Calculated properties

Task: estimate the r2SCAN+D3 result for cubic potassium manganese fluoride.
Answer: spin moment of Mn 4.18 μB
Experimentally, it has an ordered moment of 5.1 μB (perovskite, for Mn, neutron diffraction).

Task: estimate the B3LYP result for rocksalt manganese(II) oxide (Fm-3m, No. 225).
Answer: spin moment of Mn 4.25 μB
In experiments on it, the ordered moment is 5 μB (for Mn, neutron diffraction).

Q: What does PBE+U give for perovskite RbMnF3 (Pm-3m)?
A: The spin moment of Mn is 4.28 μB.

Task: estimate the r2SCAN0 result for Mn4Nb2O9 (P-3c1, No. 165).
Answer: spin moment of Mn 4.26 μB
When it is measured, the ordered moment is 5 μB (for Mn, approximate, neutron diffraction).

Q: What does PBEsol give for manganese tungstate (MnWO4) (P2/c, No. 13)?
A: The spin moment of Mn is 3.83 μB.
When it is measured, the ordered moment is 4.42 μB (for Mn).

Q: What does LAK give for zinc manganite (ZnMn2O4) (I41/amd, No. 141)?
A: The spin moment of Mn is 3.31 μB.

Q: What does RPBE give for manganese metasilicate clinopyroxene?
A: The spin moment of Mn is 3.86 μB.

Task: estimate the SCAN result for K2Mn(SO4)2·2H2O (P-1).
Answer: spin moment of Mn 4.24 μB